Simulation summary

| Formula | Symmetry | System | Theory | Remark | Result | experimental value |
|---|---|---|---|---|---|---|
| 2H-SiC | - | - | PBE | - | directionally averaged hole effective mass (harmonic mean) 0.713 m₀ | SiC (phase not stated): hole mass 1 m_e (mean value) |
| ordered Zr0.5Ti0.5O2 | I-4m2 | +2% equibiaxial strain in (001) | r²SCAN | - | directionally averaged hole effective mass (harmonic mean) 2.364 m₀; energy relative to the unstrained structure 8.731 meV/atom; average in-plane stress (tensile positive) 5.436 GPa | - |
| Sn2GeSiO8 | P2 | - | PBEsol | doubtful | directionally averaged hole effective mass (harmonic mean) 2.127 m₀ | - |
| In2SeS | - | sheet | PBE | - | directionally averaged hole effective mass (harmonic mean) 3.981 m₀ | - |